Simulation summary

1. Ge<sub>4</sub>SiS<sub>6</sub> in Cc: r2SCAN+rVV10 shear modulus 8 GPa, Young's modulus 20 GPa
2. Na2CrF4 in P21/c: r2SCAN+U formation energy -2.87 eV per atom
3. Cu2MgSiSe2S2 in C2: r2SCAN+rVV10 density 4.18 g/cm³, energy above competing phases 27 meV/atom, cohesive energy 4.03 eV/atom
4. BaCa<sub>2</sub>MgSi<sub>2</sub>O<sub>8</sub> in P-3: DFT-HSE06 computed band gap 6.94 eV
5. Ge<sub>3</sub>As<sub>2</sub>P in C2/m: an optimally tuned hybrid with spin-orbit coupling computed band gap 0.98 eV
6. Ca<sub>3</sub>FeRhO<sub>6</sub> in R-3c, (12-32)-oriented surface: DFT-r2SCAN surface energy 1.26 J/m²
7. CS<sub>2</sub>O<sub>3</sub>F<sub>2</sub> in P3<sub>1</sub>21: r2SCAN+D4 computed band gap 2.94 eV
8. Fe<sub>2</sub>Co<sub>2</sub>Al in R-3m: r2SCAN+rVV10 largest atomic moment 2.82 μB, magnetisation 1.71 T, size of the spin polarisation at Fermi level 24 %, lead of parallel spins over the best other order 179 meV per magnetic atom